First-principles data

With r²SCAN, we obtain for K3Li2ZnF8 (space group C2/m) an average volume of potassium atoms by Bader partitioning of 18.9 Å^3, an average volume of lithium atoms by Bader partitioning of 2.8 Å^3, an average volume of zinc atoms by Bader partitioning of 8.4 Å^3 and an average volume of fluorine atoms by Bader partitioning of 15.7 Å^3.
With r²SCAN, we obtain for MgZnSi2O6 orthopyroxene an average volume of magnesium atoms by Bader partitioning of 4.7 Å^3, an average volume of zinc atoms by Bader partitioning of 10.2 Å^3, an average volume of silicon atoms by Bader partitioning of 2.8 Å^3 and an average volume of oxygen atoms by Bader partitioning of 14.6 Å^3.
With r²SCAN, we obtain for KCuF4 (space group P2_1/c) an average volume of potassium atoms by Bader partitioning of 18.9 Å^3, an average volume of copper atoms by Bader partitioning of 7.9 Å^3 and an average volume of fluorine atoms by Bader partitioning of 14.8 Å^3.
Calculations on BaPt3Ga4 (space group P4/mmm) with r²SCAN yield an average volume of barium atoms by Bader partitioning of 24.3 Å^3, an average volume of platinum atoms by Bader partitioning of 25.5 Å^3 and an average volume of gallium atoms by Bader partitioning of 14.5 Å^3.
With r²SCAN, we obtain for YZr2Ir3 (space group P4/mmm) an average volume of yttrium atoms by Bader partitioning of 14.5 Å^3, an average volume of zirconium atoms by Bader partitioning of 12.2 Å^3 and an average volume of iridium atoms by Bader partitioning of 24.4 Å^3.
Calculations on Ba2Mg3Zn6 (space group Cmmm) with r²SCAN yield an average volume of barium atoms by Bader partitioning of 29.9 Å^3, an average volume of magnesium atoms by Bader partitioning of 12.1 Å^3 and an average volume of zinc atoms by Bader partitioning of 30.2 Å^3.
Calculations on Sc2Rh5In (space group Pbam) with r²SCAN yield an average volume of scandium atoms by Bader partitioning of 9.6 Å^3, an average volume of rhodium atoms by Bader partitioning of 18.0 Å^3 and an average volume of indium atoms by Bader partitioning of 15.8 Å^3.
With r²SCAN, we obtain for Sc3Zn7Ga2 (space group R-3m) an average volume of scandium atoms by Bader partitioning of 12.8 Å^3, an average volume of zinc atoms by Bader partitioning of 17.5 Å^3 and an average volume of gallium atoms by Bader partitioning of 18.1 Å^3.